{"compound": "trigonal SnScGeSbSe3S2", "space_group": "P3m1, no. 156", "method": "HSE", "remark": "doubtful: it includes the strain energy of another functional's geometry", "excess enthalpy over a mechanical mixture of P3m1 ScSnGeSbSe5 and P3m1 ScSnGeSbS5 [meV atom⁻¹]": 30.85}